formula	symmetry	theory	result
K2SrTiO4	Pmn2_1	DFT-HSE06	calculated least direct gap 4.89 eV; calculated band gap with spin-orbit coupling 4.89 eV
NaMo6Br13	P-1	DFT-HSE06	calculated least direct gap 3.13 eV
FrKTl2Cl8	I-4	r²SCAN+rVV10	calculated least direct gap 2.85 eV; calculated band gap with spin-orbit coupling 2.80 eV; calculated least direct gap with spin-orbit coupling 2.80 eV
Ag2IF·H2O	P21	DFT-HSE06	calculated least direct gap 2.24 eV; calculated band gap with spin-orbit coupling 2.13 eV; calculated least direct gap with spin-orbit coupling 2.13 eV